Simulation summary

With r2SCAN+U+rVV10, we obtain for monoclinic Ni2PdSnO5 (Pm) a D_calc of 7.15 g/cm³, a decomposition energy ΔEd (compound minus competing phases) of 63 meV per atom and a D(EF) of 0.13 per eV per atom.
With r2SCAN+U, we obtain for monoclinic SrPbLaFeO6 (P21) a theoretical direct band gap of 1.80 eV.
Calculations on rhombohedral Ba2Ni2O5 (R-3m) with r2SCAN+U yield a D_calc of 5.45 g/cm³ and a decomposition energy ΔEd (compound minus competing phases) of 151 meV per atom.
With r2SCAN+U, we obtain for monoclinic Cr(SO4)F (C2/c) a net spin moment of 0.00 μ_B/atom.
With DFT-r2SCAN, we obtain for the (001) surface of V4O5 (I4/m) a surface formation energy of 1.23 J/m2.
Calculations on Ag12Zn6Sn5Te5Se17 (I-4m2) with a learned potential, on a structure that the potential relaxed and DFT didn't yield a mean atomic volume of the structure optimised with a machine-learned potential and not with DFT of 27.20 A^3/atom, an E_f (MLIP energy and geometry, not DFT-relaxed) of -0.331 eV/atom and a MLP-predicted formation energy with respect to competing phases for a structure relaxed by the MLP only, without DFT of 98 meV per atom.
With DFT-r2SCAN, we obtain for monoclinic Fe6H (C2/m) a D_calc of 7.67 g/cm³, a decomposition energy ΔEd (compound minus competing phases) of 17 meV per atom, an E_coh per atom of 4.32 eV/atom and a D(EF) of 0.57 per eV per atom.
Calculations on K4TiO4 (P-421c) with DFT-r2SCAN yield an enthalpy of formation of -2.24 eV/atom.
Calculations on monoclinic CuHgCl4 (P21/c) with DFT-HSE06 yield a theoretical direct band gap of 2.46 eV.
Calculations on orthorhombic Ti3NbFe6Sb4 (Cmm2) with DFT-r2SCAN (remark: the magnetic order is undecided) yield a largest atomic magnetic moment of 2.41 μB, a μ_0M_s of 0.13 T, a magnitude of the spin polarisation P at the Fermi energy of 24 % and an energetic preference for ferromagnetism over the lowest-lying alternative ordering of -23 meV per magnetic atom.
With r2SCAN+rVV10, we obtain for the (001) orthorhombic K3TiMnFeAs4 surface (Aem2) a surface formation energy of 0.28 J/m2.
With r2SCAN+rVV10, we obtain for tetragonal Tl2Cd3Te4 (P-4m2) an average volume per atom of 34.3 A^3/atom.